With PBEsol ΔSCF on r2SCAN+rVV10 geometries, we obtain for a C atom (bonded to 3 C and Ru; one of 2 alike) of intact adsorbed Ru(EtCp)2 on amorphous HfO2 surface with F at an areal density of 6.7 atoms/nm² (coverage = 0.84/nm2) (remark: its lab check passed, but had no case like this; one small patch, and a learned potential made the glass; the surface is metastable, as it has a lower form) a C 1s core ionization energy (relative to the vacuum level of the surface with no adsorbate, calibrated using one experimental peak) of 290.32 eV.
Calculations on a C atom (in C7H11HfN; bonded to H, 2 C and Hf; one of 5 alike) of the adsorbed product of the step O-H* + O-Hf(C5H5)(NMe2)2* → (O)2Hf(C5H5)(NMe2)* + HNMe2 (earlier: HfCp(NMe2)3 binds at O-H and loses NMe2 as HNMe2) on hydroxylated monoclinic ZrO2(001) surface (7.5 bridging OH/nm²) (coverage = 0.93/nm2) with PBEsol ΔSCF on r2SCAN+rVV10 geometries (remark: its lab check passed, but had no case like this; the product may have lower forms) yield a C 1s core ionization energy (relative to the vacuum level of the surface with no adsorbate, calibrated using one experimental peak) of 289.70 eV.